Q: What does HISS give for oxygen vacancy near the a-SiO2/a-InGaZnO4 interface (2.2 Å into the amorphous InGaZnO4 from interface 1, at a site bonded to 1 Ga + 1 In + 1 Zn) (remark: one site in one model; one charge is only metastable; the glass itself may hold the carrier; a lower structure may be missing; the same calculation in HSE06 missed its lab check)?
A: The defect level (+2/+1) above EV of a-InGaZnO4 is 3.95 eV.

Task: estimate the r²SCAN result for interstitial O near the interface of amorphous Al2O3 on amorphous InGaZnO4 (1.5 Å into the amorphous InGaZnO4 from interface 1, bonded to 1 O at charge +2, bonded to 1 Al + 1 Ga at charge -2) (remark: one site in one model; the glass itself may hold the carrier; includes a wider rearrangement of the stack; not converged with the cell's size; the same calculation in HSE06 missed its lab check).
Answer: defect level (+2/+1) above EV of a-InGaZnO4 0.11 eV

Q: What does HSE give for interstitial H atom in the vicinity of the a-HfO2/a-InGaZnO4 interface (3.7 Å into the amorphous HfO2 from interface 2, bonded to 1 O at charge +1, bonded to 2 Hf at charge -1) (remark: one site in one model; one charge is only metastable; its depth differs with its charge; this method missed its lab check)?
A: The defect level (+1/-1) above EV of a-InGaZnO4 is 3.83 eV, the E_CBM(a-InGaZnO4) − ε(+1/-1) is -1.21 eV, the defect level (+1/-1) above EV of a-HfO2 is 3.40 eV and the E_CBM(a-HfO2) − ε(+1/-1) is 2.15 eV.